When Hf₀.₅Zr₀.₅O₂ with the monoclinic P21/c structure and dual cation substitution by Mg (3.12%) and Ta (6.25%) (unstressed, disorder represented by a single Zr₁₅Hf₁₄Ta₂MgO₆₄ quasirandom cell) is calculated with DFT (PBEsol), the mean static dielectric constant at fixed strain is 19.9, the minimum principal static dielectric constant (clamped, constant strain) is 16.2, the middle eigenvalue of the static dielectric tensor at fixed strain is 20.6 and the largest principal static dielectric constant at fixed strain is 22.7.

We ran r2SCAN meta-GGA on (Al, Ta)-codoped t-Hf₀.₅Zr₀.₅O₂ (P42/nmc) with dopants on 6.25% and 6.25% of cation sites, respectively (in-plane cell vectors of the polar phase's (001) plane scaled by 0% biaxial strain, own orientation of lowest energy, one special quasi-random Hf₁₄Zr₁₄Al₂Ta₂O₆₄ cell) (remark: the same calculation in r2SCAN+rVV10 missed its lab check; the tetragonal cell is distorted, and is tetragonal only on average) and found that its mean static dielectric constant at fixed strain is 33.0, its clamped static out-of-plane κ for a fourfold axis lying in the film plane is 40.2, its minimum principal static dielectric constant (clamped, constant strain) is 18.3, its middle eigenvalue of the static dielectric tensor at fixed strain is 38.3 and its largest principal static dielectric constant at fixed strain is 42.5.

We ran HSE06 hybrid DFT on tetragonal (P42/nmc) HfO₂ co-doped with Al on 3.12% and Sc on 3.12% of the cation sites, with compensating vacancies on 1.56% of the O sites (unstressed, disorder represented by a single Hf₃₀AlScO₆₃ quasirandom cell) (remark: the same calculation in r2SCAN+rVV10 missed its lab check; the tetragonal cell is distorted, and is tetragonal only on average) and found that its mean static dielectric constant at fixed strain is 27.5, its minimum principal static dielectric constant (clamped, constant strain) is 19.2, its middle eigenvalue of the static dielectric tensor at fixed strain is 28.4 and its largest principal static dielectric constant at fixed strain is 34.9.

When monoclinic ZrO₂ of space group P21/c doped with Y at a 6.25% cation-site fraction and H at a 3.12% anion-site fraction (unstressed, disorder represented by a single Zr₃₀Y₂O₆₂H₂ quasirandom cell) is calculated with r²SCAN+rVV10, the mean static dielectric constant at fixed strain is 19.1, the minimum principal static dielectric constant (clamped, constant strain) is 15.9, the middle eigenvalue of the static dielectric tensor at fixed strain is 20.1 and the largest principal static dielectric constant at fixed strain is 21.4.

We ran r²SCAN+rVV10 with PBEsol's Born charges and ε∞ on (Na, Ta) co-substituted perovskite BaTiO₃ (2 Na on Ba sites and 2 Ta on Ti sites per 8 formula units) (single SQS supercell, relaxed to zero stress, Cm symmetry, pseudocubic lattice with a ≤ b ≤ c, monodomain at 0 K, strain clamped) (remark: this method missed its lab check; the cell is polar, so this may be a frozen ferroelectric's response; its force constants are noisier than usual) and found that its Tr(ε_static)/3 is 61.9, its static dielectric constant ε0 in the a direction is 73.3, its static relative permittivity along the b axis is 73.3 and its static dielectric constant along c is 39.3.

When Pca2₁ Hf₀.₅Zr₀.₅O₂ with 3.12% Sc on cation sites and 1.56% F on anion sites (unstressed, disorder represented by a single Zr₁₆Hf₁₅ScO₆₃F quasirandom cell) is calculated with DFT (PBEsol), the mean static dielectric constant at fixed strain is 24.0, the εa at fixed strain (static, long axis) is 21.1, the static relative permittivity εr along the b axis at constant strain is 26.2 and the static dielectric constant along the polar c axis at fixed strain is 24.7.

We ran DFT-LDA on (In + F)-doped rutile TiO₂ (16-f.u. cell, 1 Ti replaced with In, 1 O replaced with F) (Cm symmetry, lowest in energy of the configurations tested, zero-stress cell, axes as in ideal rutile (a ≤ b), single domain at constant strain and 0 K) (remark: the same calculation in r2SCAN+rVV10 missed its lab check; functionals disagree on how polar it is; the cell is polar, so this may be a frozen ferroelectric's response; undoped rutile TiO2 comes out much too soft) and found that its Tr(ε_static)/3 is 354, its static dielectric constant ε0 in the a direction is 296, its static relative permittivity along the b axis is 296 and its static dielectric constant along c is 469.

We ran DFT (PBEsol) on perovskite (SrTiO₃)_8 containing 4 substitutional Ba at Sr positions (one quasi-random cell, (111) film at 0% biaxial strain, space group Cc, pseudocubic axes a ≤ b ≤ c, single domain at 0 K and fixed strain) (remark: the same calculation in r2SCAN+rVV10 missed its lab check; for one orientation of the dopants; the cell is polar, so this may be a frozen ferroelectric's response; omits the quantum motion that keeps real SrTiO3 non-polar) and found that its Tr(ε_static)/3 is 114, its static out-of-plane permittivity is 134, its static dielectric constant ε0 in the a direction is 129, its static relative permittivity along the b axis is 106 and its static dielectric constant along c is 106.

When a perovskite superlattice with BaTiO₃ and CaTiO₃ layered parallel to the (111) plane (2 and 2 cation planes in turn, stress-free, space group R3, pseudocubic axes a ≤ b ≤ c, single domain at 0 K and fixed strain) is calculated with DFT-LDA (remark: the same calculation in r2SCAN+rVV10 missed its lab check; the cell is polar, so this may be a frozen ferroelectric's response), the Tr(ε_static)/3 is 77.7, the out-of-plane static dielectric constant is 63.3, the static dielectric constant ε0 in the a direction is 77.7, the static relative permittivity along the b axis is 77.7 and the static dielectric constant along c is 77.7.

When HfO₂ with the monoclinic P21/c structure and dual cation substitution by Ba (3.12%) and W (3.12%) (unstressed, disorder represented by a single Hf₃₀BaWO₆₄ quasirandom cell) is calculated with DFT-LDA, the mean static dielectric constant at fixed strain is 18.7, the minimum principal static dielectric constant (clamped, constant strain) is 15.2, the middle eigenvalue of the static dielectric tensor at fixed strain is 19.5 and the largest principal static dielectric constant at fixed strain is 21.4.

We ran HSE06 hybrid DFT on (Y, P)-codoped t-Hf₀.₅Zr₀.₅O₂ (P42/nmc) with dopants on 3.12% and 3.12% of cation sites, respectively (unstressed, disorder represented by a single Hf₁₅Zr₁₅YPO₆₄ quasirandom cell) (remark: the same calculation in r2SCAN+rVV10 missed its lab check; linear only in small fields; functionals disagree widely) and found that its mean static dielectric constant at fixed strain is 77.9, its minimum principal static dielectric constant (clamped, constant strain) is 23.6, its middle eigenvalue of the static dielectric tensor at fixed strain is 54.6 and its largest principal static dielectric constant at fixed strain is 155.5.

We ran r2SCAN meta-GGA on Lu-substituted polar orthorhombic HfO₂ with Lu on 6.25% of cation sites and 1.56% of the O sites vacant to compensate it ((111) thin film under 0% biaxial strain, one quasirandom Hf₃₀Lu₂O₆₃ supercell) (remark: not checked against measurements) and found that its mean static dielectric constant at fixed strain is 21.4, its static relative permittivity εr along the film normal at constant strain is 21.1, its orientationally averaged ε∞ is 4.65, its εa at fixed strain (static, long axis) is 19.0, its static relative permittivity εr along the b axis at constant strain is 23.0 and its static dielectric constant along the polar c axis at fixed strain is 22.3.

When t-HfO₂:Ba (P42/nmc) with 6.25% Ba on the cation sublattice and 3.12% charge-compensating V_O on the O sublattice (in-plane cell vectors of the polar phase's (111) plane scaled by 0% biaxial strain, own orientation of lowest energy, one special quasi-random Hf₃₀Ba₂O₆₂ cell) is calculated with r2SCAN meta-GGA (remark: the same calculation in r2SCAN+rVV10 missed its lab check; the tetragonal cell is distorted, and is tetragonal only on average), the mean static dielectric constant at fixed strain is 28.9, the out-of-plane static permittivity at fixed strain, fourfold axis about 55° from the film normal is 29.2, the minimum principal static dielectric constant (clamped, constant strain) is 22.9, the middle eigenvalue of the static dielectric tensor at fixed strain is 29.9 and the largest principal static dielectric constant at fixed strain is 33.8.

We ran DFT-LDA on perovskite BaTiO3 with 1 Ce for Ti in 8 formula units (stress-free, space group R3m, pseudocubic axes a ≤ b ≤ c, single domain at 0 K and fixed strain) (remark: the same calculation in r2SCAN+rVV10 missed its lab check; the cell is polar, so this may be a frozen ferroelectric's response) and found that its Tr(ε_static)/3 is 39.2, its static dielectric constant ε0 in the a direction is 39.2, its static relative permittivity along the b axis is 39.2 and its static dielectric constant along c is 39.2.

We ran HSE06 hybrid DFT on ZrO₂ with the monoclinic P21/c structure and dual cation substitution by La (12.5%) and Mo (6.25%) (unstressed, disorder represented by a single Zr₂₆La₄Mo₂O₆₄ quasirandom cell) (remark: the monoclinic phase is strongly distorted) and found that its mean static dielectric constant at fixed strain is 28.0, its minimum principal static dielectric constant (clamped, constant strain) is 19.5, its middle eigenvalue of the static dielectric tensor at fixed strain is 31.8 and its largest principal static dielectric constant at fixed strain is 32.8.

We ran DFT-LDA on t-Hf₀.₇₅Zr₀.₂₅O₂:Ca (P42/nmc) with 3.12% Ca on the cation sublattice and 1.56% charge-compensating V_O on the O sublattice (unstressed, disorder represented by a single Hf₂₃Zr₈CaO₆₃ quasirandom cell) (remark: the same calculation in r2SCAN+rVV10 missed its lab check; linear only in small fields; functionals disagree widely) and found that its mean static dielectric constant at fixed strain is 47.4, its minimum principal static dielectric constant (clamped, constant strain) is 20.4, its middle eigenvalue of the static dielectric tensor at fixed strain is 56.4 and its largest principal static dielectric constant at fixed strain is 65.3.